Simulation summary

formula & space group & case & method & remark & result \\
\hline
(0001) PrRbO2 surface & No. 166 & - & DFT (r2SCAN) & - & surface energy 0.56 J/m^2 \\
SnMg2GeN4 & No. 31 & interstitial Al atom & r2SCAN, against HSE06's band edges & - & deepest defect level measured from the nearest band edge 0.80 eV \\
Cu3RbO2 & No. 164 & - & DFT (r2SCAN) & - & calculated VBM–CBM gap 1.62 eV \\
Al3O3N & R-3m & (01-12) surface & DFT (r2SCAN) & may be polar & surface energy 1.98 J/m^2 \\